Calculated properties

Task: estimate the DFT (PBEsol) result for Au substituting for Ru (next to 8 Al, 2 Co, 1 Ni and 3 Ru) in Ru3CoNi2Al6 (Amm2) (1 in 6).
Answer: D(E) averaged from about 0.4 eV below to about 0.4 eV above EF 0.391 states/eV per atom